Computed values

Task: estimate the HSE06 on r2SCAN+rVV10 geometries result for Mg-Hf co-doped h-BN-like GaN (8.33% Mg, 8.33% Hf of cation sites), constrained to be planar (wz (0001) in-plane lattice, ε∥ = 0%, 1 SQS, Ga₄₀Mg₄Hf₄N₄₈) (remark: not checked against measurements).
Answer: VBM relative to the wurtzite film's VBM (anion-aligned) 0.49 eV and conduction band offset (this phase's CBM minus the wurtzite film's, aligned on the anions) 0.23 eV

Q: What does HSE06 on r2SCAN+rVV10 geometries give for Ca-Hf co-doped h-BN-like AlN (16.7% Ca, 16.7% Hf of cation sites), constrained to be planar (wz (0001) in-plane lattice, ε∥ = +3%, 1 SQS, Al₃₂Ca₈Hf₈N₄₈) (remark: not checked against measurements)?
A: The VBM relative to the wurtzite film's VBM (anion-aligned) is 0.41 eV and the conduction band offset (this phase's CBM minus the wurtzite film's, aligned on the anions) is -0.52 eV.

Q: What does HSE06 on r2SCAN+rVV10 geometries give for Zn-Hf co-doped h-BN-like AlN (8.33% Zn, 8.33% Hf of cation sites), constrained to be planar (wz (0001) in-plane lattice, ε∥ = -2%, 1 SQS, Al₄₀Zn₄Hf₄N₄₈) (remark: not checked against measurements)?
A: The VBM relative to the wurtzite film's VBM (anion-aligned) is 1.11 eV and the conduction band offset (this phase's CBM minus the wurtzite film's, aligned on the anions) is 0.64 eV.

Task: estimate the HSE06 on r2SCAN+rVV10 geometries result for layered hexagonal (held flat) AlN with O on 6.25% of anion sites and compensating vacancies on 2.08% of cation sites (clamped to the wurtzite phase's (0001) plane at +2% biaxial strain, Al47N45O3 cell) (remark: not checked against measurements).
Answer: VBM relative to the wurtzite film's VBM (anion-aligned) 0.39 eV and conduction band offset (this phase's CBM minus the wurtzite film's, aligned on the anions) 0.92 eV